DFT results

crystal  case  functional  remark  result
SiOCH model surface of methylated a-SiO₂ (2.8 Si-CH₃/nm², 1.4 OH/nm²)  reaction O-H* + Si(OH)(OtBu)3 → O-Si(OH)(OtBu)2* + tBuOH (Si(OH)(OtBu)3 = tris(tert-butoxy)(hydroxy)silane), lateral cell area: 1.45 nm²  optB88-vdW//r2SCAN+rVV10  r2SCAN+rVV10 missed its lab check on barriers; one patch of a glass that a learned potential made; the slab may have a lower form  surface reaction barrier starting from the adsorbed state 1.12 eV; apparent barrier (transition state vs. separated reactants) -0.24 eV
Si(110), with one F on each top Si atom  etch step (*Si)(*SiF)SiF2 + HF(g) → (*Si)SiF3 + *SiHF (HF breaking the Si-Si chain bond; once the site has reacted with 1 F2), 1.25 nm² cell  RPBE//r2SCAN+rVV10  r2SCAN+rVV10 missed its lab check on barriers  E_act (adsorbed reactants → TS) 1.63 eV; E(TS) − E(separated reactants) 1.67 eV; reverse activation energy 1.92 eV; effective barrier (largest energy rise from an earlier to a later state along the pathway) 1.67 eV
Si(001)-(2×1):H surface, apart from the reacting sites  reaction SiH3* → SiH* + H2(g) (elimination from an adsorbed fragment; the group's H leaves with one of its own H atoms) at the two atoms of one dimer (Ge-SiH3 and Ge-H), 2.36 nm² slab cell  RPBE//r2SCAN+rVV10  not checked against measurements  Ea 2.12 eV